β-HfMo₂O₈ (C2/c) / r2SCAN meta-GGA / field gradient Vzz (Hf) 10.1 ×10²¹ V/m² / field gradient's asymmetry (Hf) 0.35 / quadrupole coupling size (Hf) 819 MHz / highest NQR line (Hf) 173 MHz / field gradient Vzz (Mo) -15.3 ×10²¹ V/m² / field gradient's asymmetry (Mo) 0.68